First-principles data

Crystal	Symmetry	Method	Remark	Total magnetic moment per atom [μB/atom]
hexagonal Sr5Al5Sn	P-6m2	r²SCAN	-	0.00
monoclinic Ag2HgSiTe3Se	Cm	r2SCAN+rVV10	-	0.00
Mn3Ga2O8	C2/m	r2SCAN+U	the magnetic order is undecided	0.85
rhombohedral HgNiO2	R-3m	r²SCAN	-	0.00
hexagonal LuPdIn	P-62m	r²SCAN	-	0.00
monoclinic Mn2Cr3O12	P21/c	r²SCAN	-	0.00
orthorhombic ordered CdSe0.2S0.8	Cmc21	r2SCAN+rVV10	-	0.00
stannite-type Cu2ZnGeTe4	-	r²SCAN	-	0.00
ScAsTe	P4/nmm	r²SCAN	-	0.00
inverse perovskite Er3InN	-	r²SCAN	4f moments left out	0.00
orthorhombic V2B3	Cmcm	r²SCAN	-	0.00
orthorhombic TlFeO3	Pnma	r2SCAN+U	-	0.00
trigonal Sn4SbSe7	P-3m1	r2SCAN+rVV10	-	0.00
orthorhombic CoNiSi	Pnma	r²SCAN	the magnetic order is undecided	0.00
NaSc2S3	P-3m1	r²SCAN	-	0.00
tetragonal Sc4CSb2	I4/mmm	PBEsol	-	0.00